Calculated properties

Formula, Case, Functional, Remark, Distance from Si to N (the 2 nearest N) [Å], Stretching force constant between Si and N (the 2 nearest N) [eV/Å²], Distance from Si to N (the 3rd nearest N) [Å], Stretching force constant between Si and N (the 3rd nearest N) [eV/Å²], Distance from Si to N (the 4th nearest N) [Å], Stretching force constant between Si and N (the 4th nearest N) [eV/Å²]
cubic BN, "Si(i), electrically neutral", HSE, "from a small supercell, whose images affect the defect strongly", 1.72, 20.7, 1.76, 16.0, 1.87, 5.7